r2SCAN on r2SCAN+rVV10 geometries run on hydroxylated monoclinic HfO2(001), with 7.6 bridging OH per nm², surface Hf atom (bonded to 6 O, and to N of the adsorbate; 1.0 Å below the adsorbate-free surface's top heavy atom) beside reacted ZrCp(NMe2)3 (turned into C11H24N3Zr (with H from the slab, on Hf and O)), coverage 0.95 per nm² (remark: other products may be lower) finished: Hf Bader charge (ground state) = 2.65 e, final-state partial charge on Hf from Bader analysis, including the charge of the core hole = 2.77 e